Calculated properties

Within r2SCAN, Nb3Os in Fm-3m is found to have a formation enthalpy of -0.29 eV per atom.
Within PBEsol, a silicon (111) surface strained by −1.5% with hydrogen on two thirds of its sites and SH on the rest is found to have an E_graft of -0.149 eV per site.
Ca3AlP3 in Pnma was studied in HSE06, where its calculated minimum direct band gap equals 1.54 eV.
Within PBEsol, TiRe4OsN2 in P-6m2 is found to have an atomic volume of 12.0 Å^3/atom.
face-centered cubic Pa was studied in PBE, where its magnetic moment per atom equals 0.00 μ_B/atom.
CsTc2P2 in I4/mmm (no spin) was studied in PBE, where its formation enthalpy equals -0.41 eV per atom.
Within r2SCAN, the (10-12) surface of BaPdAs in P63/mmc is found to have a work function Φ of 3.44 eV.
NdMg2Ru in Cmcm was studied in r2SCAN, where its formation enthalpy equals -0.13 eV per atom.
Within r2SCAN+rVV10, SrPtAl in P4/nmm is found to have an atomic volume of 23.1 Å^3/atom.
Cs5Mo4O13(OH)3 in R3 was studied in r2SCAN, where its volumetric mass density equals 3.60 g/cm3, its energy above the lowest-energy combination of other phases equals 75 meV/atom and its E_coh per atom equals 4.79 eV per atom.
Be-doped GaP (10^19.6 cm⁻³) grown at 1000 °C with an anion share of 0.69 was studied in HSE (33% exact exchange) defect energies in mass action, where its log10 of the p-type carrier density in 1/cm³ equals 19.51, its log₁₀(compensating charge density/cm⁻³) equals 18.55 and its supersaturation expressed as a chemical potential difference equals 0.288 eV.
Within r2SCAN, Zr3Ti2Si3 in P63/mcm is found to have a volumetric mass density of 5.38 g/cm3, an energy above the lowest-energy combination of other phases of -3 meV/atom and an E_coh per atom of 5.95 eV per atom.